GaAlNP [R3m] by r²SCAN+SOC -> E_form -0.54 eV atom⁻¹
Sc3SeP2 [Immm, No. 71] by DFT-LDA -> mean density of states in a window of roughly ±0.2 eV centred on E_F 0.284 states/eV per atom